DFT results

formula & space group & method & result \\
\hline
Mg$_4$TaNbN$_6$ & Cm & r2SCAN meta-GGA & average nearest-neighbor distance around Ta (CN = 4) 1.947 Å; average nearest-neighbor distance around Nb (CN = 4) 1.951 Å \\
Y$_2$TaNbO$_8$ & C2 & r2SCAN meta-GGA & average nearest-neighbor distance around Ta (CN = 4) 1.904 Å; average nearest-neighbor distance around Nb (CN = 4) 1.892 Å \\
M-type YTaO$_4$ & - & r2SCAN meta-GGA & average nearest-neighbor distance around Ta (CN = 4) 1.907 Å \\